La2YCu6 in No. 191 by DFT-r2SCAN → calculated band gap 0.0 eV